Computed values

## SiH₄ on Si-terminated tetragonal MoSi₂(112) with 6.5 preadsorbed Br atoms per nm², periodic surface cell of 1.24 square nanometres
RPBE//rev-vdW-DF2 results
remark: the same calculation in rev-vdW-DF2 missed its lab check on clean surfaces; the surface itself rearranges; the layer has a lower arrangement that the search missed
surface binding energy of the adsorbate, Eb (negative if bound): 0.30 eV
change in adsorbate binding energy from the clean surface (positive = weakened, negative = strengthened): 0.19 eV

## NO on Ru(0001) with 0.6 p-cymene nm⁻² preadsorbed, 1.59 nm² cell, cymene: p-cymene
optB88-vdW//rev-vdW-DF2 results
remark: the same calculation in rev-vdW-DF2 missed its lab check on clean surfaces
surface binding energy of the adsorbate, Eb (negative if bound): -2.93 eV